[r2SCAN + transition-state theory with r2SCAN vibrations] Al-Mo compound Al8Mo3 (C2/m, monoclinic), stoichiometric, monoclinic cell with β = 101° (remark: this method missed its lab check on diffusion in compounds; a lower path may exist): E_a(Mo, ∥ c, 300 °C) for net transport, non-tracer = 5.28 eV, log10 D_Mo (cm²/s) at 100 °C, ∥ c, net transport, not tracer = -71.8, log10 D_Mo (cm²/s) at 300 °C, ∥ c, net transport, not tracer = -47.0, log10 D_Mo (cm²/s) at 400 °C, ∥ c, net transport, not tracer = -40.1, D_0,c(Mo), net-transport diffusivity, not tracer = 0.3 cm²/s, activation volume of the non-tracer, net-transport diffusivity of Mo in the [001] direction = 1.48 atomic volumes